Simulation summary

LaNiRuGe2 in No. 119, neutral antisite Ni on the Ru sublattice, 25-atom cell by r²SCAN+rVV10 → electronic DOS in a window of about ±0.4 eV centered on the Fermi energy 0.631 states/eV per atom
BaZnGa in P-6m2, neutral Zn interstitial, 24-atom cell by r2SCAN → electronic DOS in a window of about ±0.4 eV centered on the Fermi energy 0.674 states/eV per atom
C11b MoGe2 by SOGGA → electronic DOS in a window of about ±0.4 eV centered on the Fermi energy 0.254 states/eV per atom
Ta4NbMo2 in No. 65 by HSE12s+SOC → electronic DOS in a window of about ±0.4 eV centered on the Fermi energy 0.688 states/eV per atom, mixing enthalpy with respect to P6/mmm Ta4Nb3 and P6/mmm Ta4Mo3 -8.717 meV/atom